First-principles data

- AlGaP2 in No. 8: PBEsol mh* (harmonic average over directions) 0.343 m_e